Computed values

Crystal	Space group	Case	Functional	Remark	Result
aqueous oxidation of the Si-H bond of SiH-H on an edge of a ten-atom cage cut from silicon and capped with H, as on a (100) face (a cluster model of silicon) by peracetic acid	-	3 additional explicit water molecules, 1 M etchant, stepwise oxidation	ωB97M-V/SMD//B3LYP-D4	this method missed its lab check	gas-phase electronic energy component of the Gibbs free energy of activation at 25 °C 93.0 kJ/mol; implicit solvation contribution to the free energy barrier at 25 °C -14.2 kJ/mol; zero-point correction to the Gibbs free energy barrier at 25 °C -1.1 kJ/mol; thermal correction to ΔH‡ at 25 °C (ZPE not included) 0.4 kJ/mol; −TΔS‡ at 25 °C 56.5 kJ/mol
SiH<sub>2</sub>Cl<sub>2</sub>/Mo<sub>5</sub>Si<sub>3</sub>(110) (Si-terminated)	-	-	detailed balance with unit sticking on rev-vdW-DF2	this method missed its lab check on binding energies	log₁₀ of the desorption rate coefficient in s⁻¹ at 200 °C 2.3; log₁₀ of the desorption rate coefficient in s⁻¹ at 300 °C 4.8; log₁₀ of the desorption rate coefficient in s⁻¹ at 400 °C 6.5
Ti<sub>3</sub>SiC<sub>2</sub>	P6<sub>3</sub>/mmc	Co diffusing by the vacancy mechanism, Si-site substitutional–vacancy pair, vacancy also on the Si site	optB86b-vdW on r²SCAN geometries	the same calculation in r2SCAN missed its lab check; a lower path may be missing; diffusion in real samples may be far faster	activation energy of diffusion with equilibrium vacancies, referenced to bulk Si 3.03 eV
splitting of the IrI adsorbate into iridium and iodine adatoms on the silicon-terminated (011) face of IrSi (unit-cell edges b < a < c)	-	-	rev-vdW-DF2	this method missed its lab check; the top lies below the separated reactants or products	intrinsic activation energy of the surface step, from the adsorbed reactant 0.54 eV
bare amorphous InGaZnO<sub>4</sub> substrate	-	Cl atom (in Cl3Si; bonded to Si, and to Zn of the surface) of reacted SiCl4 (split into Cl3Si (on O and Zn) and Cl (on Ga)), adsorbate coverage of 0.86 per nm²	HSE06 ΔSCF on r²SCAN+rVV10 geometries	its lab check passed, but had no case like this; one small patch, and a learned potential made the glass; other products may be lower	Cl 2p3/2 XPS binding energy referred to the vacuum level of the surface before adsorption and calibrated to a single measured peak 206.42 eV
gaseous CoCp(CO)(PH3)	-	-	PBE0-D3(BJ)	-	magnitude of the dipole moment 2.46 D; E(HOMO) -5.40 eV; theoretical HOMO/LUMO gap, ΔE<sub>H</sub>-L 4.64 eV; zero-point vibrational energy (ZPVE) 319.3 kJ/mol; absolute entropy at 298 K (standard state) 407 J/(mol K); calculated harmonic wavenumber of the strongest IR absorption band 2067 1/cm
gaseous Si(NMe2)3(OiPr)	-	name: tris(dimethylamino)(isopropoxy)silane	ωB97X-D3(BJ)	-	q<sub>Hirshfeld</sub>(Si) 0.48 e; net Hirshfeld charge of each dimethylamido group -0.11 e; Hirshfeld charge on the isopropoxide ligand -0.14 e
amorphous mixed oxide of indium, gallium and zinc in the atomic proportions 2:1:1	-	In atom (bonded to 4 O; 3.44 Å from the defect) at an O vacancy holding one H (charge -1; as H on metal; the missing O was bonded to 3 In and 1 Zn; nearest metals Zn at 1.8 Å, In at 2.2 Å, In at 2.7 Å, In at 2.8 Å and In at 3.4 Å)	r2SCAN meta-GGA	such values missed their lab check, which had only other elements; a learned potential made the glass; it may ionize in a larger cell; metals trap two of the electrons, and in HSE06 such forms are almost never as stable as charge +1	C_Q(¹¹⁵In) -303 MHz; electric field gradient asymmetry parameter 0.52
GaN (wurtzite), Mg content 25% and Nb content 12.5% of cation sites	-	zero external stress, random alloy modelled by one Ga<sub>30</sub>Mg<sub>12</sub>Nb<sub>6</sub>N<sub>48</sub> SQS, no domain walls	DFT-LDA	the same calculation in r2SCAN+rVV10 missed its lab check	piezoelectric coefficient d<sub>33</sub> 8.2 pm/V; piezoelectric coefficient d<sub>31</sub> -3.3 pm/V; piezoelectric coefficient d<sub>15</sub> -3.9 pm/V; substrate-clamped piezoelectric response d33,f along c 5.47 pm/V
α-cristobalite SiO2(101) with 4.9 single silanols per nm²	-	C atom (in C3H7ClSi; bonded to 3 H and C) of the adsorbed product of the step O-Si(nPr)Cl2* + H → O-Si(nPr)Cl* + HCl (earlier: Si(nPr)Cl3 binds at O-H and loses Cl as HCl), coverage 0.61 per nm²	r²SCAN on r²SCAN+rVV10 geometries	the product may have lower forms	ground-state Bader charge of C 0.04 e; Bader charge of C with the core hole (hole charge included) -1.09 e; screening electrons gained by the adsorbate with the core hole (Bader count, which overstates charge transfer) 0.06
vacancy-compensated Sc-doped ZrO<sub>2</sub> (monoclinic, P21/c) with 6.25% Sc on cation sites and 1.56% vacancies on O sites	-	Zr<sub>30</sub>Sc<sub>2</sub>O<sub>63</sub> SQS supercell, one configuration, matched to the polar phase's (001) plane at -3% biaxial strain, own lowest-energy orientation	r²SCAN+rVV10	not checked against measurements	total energy relative to the ferroelectric orthorhombic (Pca2_1) film -24.2 meV per formula unit
gas-phase dissociative electron attachment e⁻ + HfEt(NMe2)2 → HfEt(NMe2)⁻ + NMe2	-	-	PBE0-D3(BJ)//ωB97X-D3(BJ)	not checked against measurements	thermodynamic threshold (T = 0 K) 3.61 eV
gas-phase reaction GaMe2F → GaMeF + Me	-	-	a collision-limit estimate on ωB97M-V//PBE0-D3(BJ)	not checked against measurements	log₁₀ of the upper-bound high-pressure-limit rate coefficient in s⁻¹ at 200 °C -16.5; log₁₀ of the upper-bound high-pressure-limit rate coefficient in s⁻¹ at 300 °C -10.5; log₁₀ of the upper-bound high-pressure-limit rate coefficient in s⁻¹ at 400 °C -6.2
HfF<sub>4</sub>(100) carrying one additional HfF<sub>4</sub> formula unit	-	reaction Hf* + 4 F* + 2 Hacac(g) → HfF2(acac)2(g) + 2 HF(g) at the added Hf atom (originally bonded to 6 F), simulation cell with a 1.52 nm² cross-section parallel to the surface	r²SCAN+rVV10	this method missed its lab check on which materials etch	energy change of the overall reaction per etched atom 1.54 eV
the reaction H2* → 2 H* on Si/Ti-terminated Ti5Si3(0001)	-	-	harmonic transition-state theory on rev-vdW-DF2	this method missed its lab check on barriers; the program warned about an electronic state; the saddle is mainly another motion than the bond's breaking	log₁₀ of the forward rate constant k<sub>f</sub> (s⁻¹) at 200 °C 11.6; log₁₀ of the forward rate constant k<sub>f</sub> (s⁻¹) at 300 °C 11.7; log₁₀ of the forward rate constant k<sub>f</sub> (s⁻¹) at 400 °C 11.8; log10 of the reverse reaction rate per site in s⁻¹ at unit coverages and 300 °C -7.6; base-10 logarithm of the reactive sticking coefficient at 300 °C -0.2
pair of neutral Ne and Na atoms in vacuum	-	most stable electronic state found, E = 0 for the dissociated atoms	scalar-relativistic LDA	not checked against measurements	interaction potential at an internuclear distance of 1.4 Å 4.578 eV; interaction potential at an internuclear distance of 1.5 Å 2.777 eV; interaction potential at an internuclear distance of 1.6 Å 1.689 eV; interaction potential at an internuclear distance of 1.8 Å 0.637 eV; interaction potential at an internuclear distance of 2 Å 0.252 eV; interaction potential at an internuclear distance of 2.2 Å 0.106 eV
2×1-reconstructed (100) face of silicon with each row consisting of identically oriented OH–Si–Si–H dimers	-	band of the O-H stretch of OH bonded to Hf and Si (one mode per cell) at the reacting site after the step O-H* + HfCl4 → O-HfCl3* + HCl, cell covering 1.2 square nanometres	GGA-PBEsol	not checked against measurements; the product may have lower forms; rough, from few k-points	integrated IR absorption intensity per cell, summed over both in-plane polarisations 2.7 km/mol
amorphous mixed oxide of indium, gallium and zinc in the atomic proportions 1:3:6	-	O atom (bonded to 1 In and 3 Zn; 3.40 Å from the defect) at interstitial H (charge -1; as a hydroxyl; nearest metals Zn at 2.5 Å, Zn at 2.6 Å, In at 2.7 Å, Ga at 3.0 Å and Zn at 3.0 Å)	r2SCAN meta-GGA	such values missed their lab check; a learned potential made the glass; it may ionize in a larger cell; metals trap two of the electrons, and in HSE06 such forms are almost never as stable as charge +1; includes a lasting rearrangement of the glass	C_Q(¹⁷O) -2.59 MHz; electric field gradient asymmetry parameter 0.56
aqueous-phase scission of the Si-O linkage by H<sub>2</sub>PO<sub>4</sub>⁻ in the Si(OSiH<sub>3</sub>)<sub>2</sub>(CH<sub>3</sub>)-OSiH<sub>3</sub> cluster representing an organosilicate low-κ dielectric	-	associative pathway, 3 additional explicit waters, etchant concentration 1 mol/L	PBE0-D3(BJ)/SMD//B3LYP-D4	this method missed its lab check; the change with temperature is unreliable	log10 of the pseudo-first-order Eyring rate constant per bond in s⁻¹ at 80 °C and 1 mol/L etchant 0.1; log10 of the pseudo-first-order Eyring rate constant per bond in s⁻¹ at 160 °C and 1 mol/L etchant 0.4
H-elimination step cyclo[C(C)CCHCHCHCH]* → cyclo[C(C)CCCHCHCH]* + H* on an Ru(10-15) slab	-	-	optB88-vdW//rev-vdW-DF2	the same calculation in rev-vdW-DF2 missed its lab check	intrinsic activation energy of the surface step, from the adsorbed reactant 1.26 eV
zinc-blende SiGe	F-43m	interstitial Cu, an ordered alloy, charge 0, spin 1/2, about Td symmetry, nucleus: Cu with 4 Si at 2.45 Å and 6 Ge at 2.80 to 2.81 Å, part of the defect and with the most spin	HSE06 hybrid DFT	transition-metal guests' couplings missed their lab check; probably depends on the cell's size	principal value of A(⁶³Cu) closest to zero 1723 MHz; ⁶³Cu principal hyperfine coupling constant (intermediate in magnitude) 1723 MHz; largest-magnitude principal value of the ⁶³Cu hyperfine tensor 1723 MHz; core-shell contribution to the ⁶³Cu isotropic HFCC 11.4 MHz
initially bare Al(100), after adsorbing 9.4 Cl per nm²	-	reaction HCl(g) → Cl(surface) + 1/2 H2(g), 1.27 nm² cell	rev-vdW-DF2//r²SCAN+rVV10	r2SCAN+rVV10 missed its lab check; a rebuilt layer, which a real surface needn't reach	mean energy of reaction for building up this coverage from zero -1.36 eV
a regular Zr-O bond near the interface of amorphous ZrO2 on amorphous SiO2	-	2.1 Å into the amorphous ZrO2 from interface 1, total charge 0, reaction: Zr-O + H2O → Zr-OH + H-O	r²SCAN+rVV10	one path at one site in one model; the bonds that change differ from those named; an end point may not be fully relaxed; may include a change elsewhere in the stack; not checked against measurements	formation energy of the initial state from the neutral site and gas-phase H<sub>2</sub>O -0.85 eV
amorphous Al2O3 with 7.2 F per nm²	-	reaction F* + SiMe3(NMe2) → NMe2* + SiMe3F (SiMe3(NMe2) = (dimethylamino)trimethylsilane), 1.11 nm² cell, gas at 10 Pa	transition-state theory on HSE06-D3(BJ)//r²SCAN+rVV10	not checked against measurements; one patch of a glass that a learned potential made; other bonds change too; the slab has a lower form	−k<sub>B</sub> d ln k<sub>des</sub>/d(1/T) of the gaseous product at 250 °C 0.92 eV; decadic logarithm of the rate constant for release of the gaseous product from the surface in s⁻¹ at 250 °C 7.7